DFT results

We ran HSE06 on Zn_i diffusion in AlAs (aluminum arsenide) (q = +2) and found that its migration barrier for 3D percolation is 0.61 eV. We ran r²SCAN+rVV10 on a learned potential's paths on Ba_i diffusion in BaTe2 (barium ditelluride) (I4/mcm, no. 140) (ion charge: 2, path: the easiest) and found that its migration energy ΔEm is 0.15 eV.